DFT-r2SCAN predicts that DyRhGe (Pnma) has a real part of the dielectric constant at a wavelength of 633 nm of 6.2 and an imaginary dielectric function ε_2(633 nm) of 14.
DFT-r2SCAN gives ordered Hf0.5Ti0.5Pd7 (P4/mmm) a real part of the dielectric constant at a wavelength of 633 nm of -5.4 and an imaginary dielectric function ε_2(633 nm) of 27.